Computed values

formula	space group	system	theory	calculated Eg^dir [eV]
In2B2Al3As7	R3m	-3% biaxial strain in the (0001) plane	MVS	0.196
monoclinic C2 F6 Se1	P21/m, no. 11	-	evGW0@r2SCAN	6.714
C2Cl16Si6	P-1	-	HSE06+D3(BJ)	5.936
PbSn2Te3	P-3m1	-	evGW@r2SCAN	0.483